Calculated properties

| compound | symmetry | method | result |
|---|---|---|---|
| In6ZnBa | P4/mmm, no. 123 | DFT (r2SCAN) | heat of formation -0.32 eV per atom |
| Pt3Rh2Sc4 | C2/m, no. 12 | DFT (r2SCAN) | real permittivity ε′ at 633 nm -0.26; imaginary relative permittivity (2nk) at 633 nm 17 |
| CoYB5O10 | P21/c, no. 14 | r²SCAN+U | shortest B–O distance 1.34 Å; shortest Co–O distance 2.05 Å; shortest Y–O distance 2.25 Å |
| HfZn2 | P-62m | DFT (r2SCAN) | DOS(EF) 0.17 per eV per atom |
| tin disulfide (SnS2) | I-42d, no. 122 | r²SCAN+rVV10 | shortest Sn–S distance 2.41 Å |
| Cs2CuAuH6 | I4/mmm | DFT (r2SCAN) | modulus of the copper nuclear quadrupole coupling e²Qq/h 88.1 MHz; maximum copper nuclear quadrupole resonance (NQR) frequency 44.1 MHz |
| Cu2MnGeTe2S2 | Fmm2 | r²SCAN shifted to the HSE06 gap | calculated absorption onset relative to the band gap 0.24 eV; energy at which direct absorption first reaches 10 per micrometre 1.59 eV; coefficient of direct absorption for 589 nm light 20 per μm; ideal PCE at 0.5 μm absorber thickness (direct transitions only) 25.9 % |
| Sn2AgLa2 | P4/mbm, no. 127 | DFT (r2SCAN) | real permittivity ε′ at 633 nm 4.9; imaginary relative permittivity (2nk) at 633 nm 18 |
| IrRhNb2Ge2 | Pm, no. 6 | DFT (r2SCAN) | Pugh's ratio B/G 2.45; vl 5.57 km s⁻¹; transverse sound velocity 2.86 km s⁻¹; average sound velocity 3.20 km s⁻¹; Debye temperature 366 K; minimum lattice thermal conductivity 0.93 W m-1 K-1 |
| NbPd3 | P63/mmc | DFT (r2SCAN) | DOS(EF) 0.56 per eV per atom |
| indium sulfide bromide (InSBr) | P3m1, no. 156 | r²SCAN+rVV10 | mean energy of the filled bromine 4p states measured from the valence band edge -1.95 eV |
| Ag5Al | Cm | DFT (r2SCAN) | worst-axis resistivity scaling figure of merit ρ0 × λ 13.6 ×10⁻¹⁶ Ω m² |